Computed values

1. hydroxylated α-cristobalite SiO2(101) with 4.9 single silanols per nm², reaction O-SiPh(OMe)2* + H2O + H2O → O-SiPh(OH)(OMe)* + MeOH + H2O (co-reactant's ligand exchange; following O-H* + SiPh(OMe)3 → O-SiPh(OMe)2* + MeOH; the grafted Si is bonded to one O of the surface), 1.63 nm² surface cell: HSE06-D3(BJ)//r2SCAN+rVV10 (remark: not checked against measurements) coadsorption energy Eco-ads of both molecules before they react, negative if bound -1.32 eV, reaction energy ΔE, separated reactants → separated products 0.03 eV, reaction energy at the most stable site found, from separated reactants to separated products -0.04 eV, pre-desorption reaction energy, from separated reactants to adsorbed products -0.97 eV, energy required to desorb both gaseous products 0.99 eV
2. Si(111), with one H on each top Si atom, etch step (*Si)GeH2F + HF(g) + H2O(g) → *SiH + GeH2F2(g) + H2O(g) (HF breaking the last Ge-Si back bond, with H2O as the proton's relay), 1.15 nm² cell: RPBE//r2SCAN+rVV10 (remark: not checked against measurements) E(slab with both reactants co-adsorbed) − E(slab) − ΣE(isolated molecules) -0.37 eV, overall reaction energy (isolated reactants to isolated products) -0.39 eV, energy change on forming the adsorbed products from the separated reactants -0.31 eV, energy required to desorb both gaseous products -0.08 eV